Simulation summary

We ran PBEsol on tantalum interstitial at a screw dislocation with Burgers vector b = 1/2⟨111⟩ in cubic Ta [No. 229] (Burgers vector 1/2⟨111⟩, line along ⟨111⟩, one defect per 8.5 Å of line) (remark: the same calculation in r2SCAN missed its lab check; may not be converged with the cell's size) and found that its E_b to the dislocation, positive if attractive is 0.33 eV.
When La_i at the core of the undissociated 60° dislocation in cubic Si [No. 227] (Burgers vector 1/2⟨110⟩, line along ⟨110⟩, glide plane (111), core structure: glide set, with a 5/7 ring and its core atoms paired along the line, one defect per 15.4 Å of line) is calculated with HSE06 on r2SCAN geometries (remark: the same calculation in r2SCAN missed its lab check), the binding energy to the dislocation (positive = attractive) at a Fermi level 0.23 eV above the VBM is 4.34 eV and the binding energy to the dislocation (positive = attractive) at a Fermi level 0.73 eV above the VBM is 4.11 eV.
When Mg on Si's site at the C core of the 30° Shockley partial in SiC [F-43m] (Burgers vector 1/6⟨112⟩, line along ⟨110⟩, glide plane (111), core structure: glide set, with its core atoms paired along the line, one defect per 12.3 Å of line) is calculated with r2SCAN (remark: this method missed its lab check in Si), the binding energy to the dislocation (positive = attractive) at a Fermi level 0.49 eV above the VBM is 1.55 eV and the binding energy to the dislocation (positive = attractive) at a Fermi level 1.72 eV above the VBM is 0.91 eV.
We ran r2SCAN on indium on the gallium sublattice at the Ga-core 30° Shockley partial dislocation in cubic GaP [No. 216] (Burgers vector 1/6⟨112⟩, line along ⟨110⟩, glide plane (111), core structure: glide set, with its core atoms paired along the line, one defect per 15.4 Å of line) (remark: this method missed its lab check in Si) and found that its binding energy to the dislocation in charge state 0 (positive = attractive) is 0.24 eV.
When beryllium on the gallium sublattice at the Ga-core 30° Shockley partial dislocation in cubic GaSb [No. 216] (Burgers vector 1/6⟨112⟩, line along ⟨110⟩, glide plane (111), core structure: glide set, with its core atoms paired along the line, one defect per 17.3 Å of line) is calculated with r2SCAN (remark: this method missed its lab check in Si; includes the potential of a charged line, which depends on the cell), the binding energy to the dislocation (positive = attractive) at a Fermi level 0.09 eV above the VBM is -0.08 eV and the binding energy to the dislocation (positive = attractive) at a Fermi level 0.36 eV above the VBM is -0.08 eV.
We ran r2SCAN on Ge on Ga's site at the As core of the perfect 60° dislocation in GaAs [F-43m] (Burgers vector 1/2⟨110⟩, line along ⟨110⟩, glide plane (111), core structure: glide set, with a 5/7 ring and a single period, one defect per 16.0 Å of line) (remark: this method missed its lab check in Si; includes the potential of a charged line, which depends on the cell) and found that its binding energy to the dislocation in charge state +1 (positive = attractive) is 0.43 eV.
We ran r2SCAN on Mn_In at the In core of the perfect 60° dislocation in cubic InP [No. 216] (Burgers vector 1/2⟨110⟩, line along ⟨110⟩, glide plane (111), core structure: glide set, with a 5/7 ring and a single period, one defect per 16.7 Å of line) (remark: this method missed its lab check in Si; includes the potential of a charged line, which depends on the cell) and found that its binding energy to the dislocation (positive = attractive) at a Fermi level 0.22 eV above the VBM is 0.50 eV and its binding energy to the dislocation (positive = attractive) at a Fermi level 0.89 eV above the VBM is 0.26 eV.